First-principles data

| Compound | Space group | System | Method | Remark | Result |
|---|---|---|---|---|---|
| Ir(MeCp)(cod) adsorbed on Ir(211) precovered with 7.7 NH per nm² | - | 1.82 nm² cell, cod: 1,5-cyclooctadiene | rev-vdW-DF2 | - | net Bader charge on the adsorbate -0.03 e; work function change on adsorption 0.06 eV; highest harmonic wavenumber of the adsorbate 3136 cm-1 |
| amorphous Si2N2O | - | reaction Si-N + H2S → Si-SH + H-N of one molecule with one Si-N bond, at one 1.75 Å bond picked as typical, with the attacked Si bonded to 1 O and 3 N, and the leaving N to 3 Si at angles of 87° and 134° to the bond | PBE0-D3(BJ) on r2SCAN+rVV10 geometries | not checked against measurements; a learned potential made the glass | energy of the molecule beside the bond before it reacts (relative to the free gas and the empty glass) -0.10 eV |
| α-alumina | R3̄c, rhombohedral | defect pair of a fluorine dopant on an oxygen site and a lanthanum dopant on an aluminum site, charge -1, atom: Al with 1 F at 1.81 Å and 5 O at 1.86 to 2.04 Å, 1.8 Å from the defect | HSE06 ΔSCF on r2SCAN geometries | such values missed their lab check, which had only other elements | core-level Al 2p binding-energy shift (relative to the perfect crystal) -0.70 eV |
| reaction of Hf(N(CH₃)₂)4 with SiH(CH₃)₃ in the gas phase to give HfH(N(CH₃)₂)3 and Si(CH₃)₃(N(CH₃)₂) | - | - | r2SCAN-D4//ωB97X-D3(BJ) | not checked against measurements | activation enthalpy at 298 K (from separated reactants, singlet path) 44.7 kJ/mol |
| monoclinic (P21/c) ZrO2 with Al on 12.5% of the cation sites and compensating vacancies on 3.12% of the O sites, with the dopants filling adjacent cation planes in turn, normal to the polar phase's a axis | - | stress-free, Zr28Al4O62 cell | HSE06 on r2SCAN+rVV10 geometries | not checked against measurements; the polar phase is strongly distorted | energy relative to the polar Pca21 phase -71.0 meV per formula unit |
| single Cd adatom on a free-standing pristine GaS monolayer | - | at the energy maximum along the penetration reaction coordinate | r2SCAN+rVV10 | - | distance from the sheet's mid-plane 0.00 Å; Bader charge of Cd 0.36 e; Hirshfeld moment of Cd 0.00 μB; net spin moment 0.0 μB; shortest Cd-S distance 2.56 Å; shortest Cd-Ga distance 2.58 Å |
| near-interfacial Li_i defect in an a-SiO₂/a-InGaZnO₄ stack | - | 0.7 Å into the amorphous SiO2 from interface 2, bonded to 3 O at charge +1, Fermi level at the VBM of amorphous InGaZnO4, against bcc Li | r2SCAN meta-GGA | one site in one model; not checked against measurements | formation energy (charge +1) -4.15 eV |
| TaN | P-62m | ε-phase structure, in tension along [0001], other stresses relaxed | r2SCAN meta-GGA | past the first instability in r2SCAN | strain energy (at 35% tensile strain) 1298.6 meV/atom; strain energy (at 37.5% tensile strain) 1425.7 meV/atom; strain energy (at 40% tensile strain) 1550.4 meV/atom |